Computed values

compound  space group  case  theory  remark  result
InGa₄Sb₅  I4̄  lead atom occupying a gallium lattice site (Pb_Ga), on 1 of 12 sublattice sites  PET-MAD-S 1.6 (machine-learned potential)  -  substitution energy E_sub 1.0 eV
TiV₂WN₂ (100) surface  Imm2  7.9 Å thick film  SCAN+rVV10  -  E_vac − EF 3.8 eV
Rh₃CuAl₂  P4/mmm  neutral copper antisite on the rhodium site (Cu_Rh) (8-fold site), relative to the pure elements, supercell of 24 atoms  vdW-DF-cx  doubtful: it includes the strain energy of another functional's geometry  ΔEf 0.4 eV
Sr₂Mg₂Sb₃  P1̄  neutral strontium vacancy (V_Sr) (11-fold site), relative to the pure elements, supercell of 28 atoms  MS0  doubtful: it includes the strain energy of another functional's geometry  ΔEf 4.1 eV
chalcopyrite-type CuPN₂  -  vanadium atom occupying a copper lattice site, on 1 of 8 sublattice sites  r2SCAN+D3(BJ)  -  cell spin magnetic moment 4 μB; largest single-site spin moment (m_max) 2.522 μB
HfPt₂NiSi₄  Pm  silver atom occupying a platinum lattice site (Ag_Pt) (9-fold site), on 1 of 8 sublattice sites  r²SCAN  -  substitution energy E_sub 2.0 eV
KNCO (112̄0) surface  R3m  6.2 Å thick film  PBEsol  -  surface energy 0.2 J/m²
ScZr₂Rh₄Zn  R3̄m  gold atom occupying a zinc lattice site (Au_Zn), on 1 of 4 sublattice sites  PBEsol  -  electronic DOS in a window of about ±0.4 eV centered on the Fermi energy 0.545 states/eV per atom